Simulation summary

crystal  symmetry  functional  remark  top zone-centre optical mode [cm-1]
cubic Na2CaGe  Fm-3m, No. 225  HSE06  without LO-TO splitting  199